Calculated properties

At the an NMR calculation (GIPAW in r2SCAN-L) level, PdBaF₄ (space group I4/mcm) shows an Ω(¹⁹F) of 549 ppm.